Calculated properties

DFT-r2SCAN run on RuP4 (C2221), on the lattice of FeP4 finished: hole effective mass (harmonic mean over directions) = 0.320 m0
RPA@PBEsol run on TiNi3 (No. 225) (remark: doubtful: it includes the strain energy of another functional's geometry) finished: E_form = -0.2 eV per atom; vs lab value: TiNi3 (D024, P63/mmc): formation enthalpy -140 kJ/mol
DFT-HSE06 run on PuNTe (No. 129) finished: magnetic moment = 1.2 Bohr magnetons per atom
rMS-RPBEl run on PbTi2SiO6 (Fm-3m), at 8 GPa finished: hole effective mass (harmonic mean over directions) = 0.380 m0
DFT-PBEsol run on WCu3Al2 (No. 194) finished: elastic constant C33 = 288.4 GPa, elastic constant C44 = 43.19 GPa, polycrystalline Poisson's ratio ν (Hill average) = 0.339, polycrystalline longitudinal elastic wave velocity vl = 5.227 km s⁻¹, transverse sound velocity vt of the polycrystalline aggregate = 2.579 km s⁻¹, θD^el = 365.6 K
r2SCAN+D3(BJ) run on GaBiSe2Te (No. 156), +1.6% (0001) biaxial strain, out-of-plane dimension fixed finished: DOS near EF (about ±0.2 eV) = 0.043 states/eV per atom, strain energy Es = 4.302 meV/atom, average in-plane stress (tensile positive) = 1.613 GPa
DFT-PBEsol run on Co5Au (No. 65) finished: average volume per atom = 12 Å³/atom
rVV10 run on C12H4F4Cl2O2 (P-1), at 3 GPa (remark: without LO-TO splitting) finished: highest phonon wavenumber at q = 0 (without LO–TO splitting) = 3158 cm⁻¹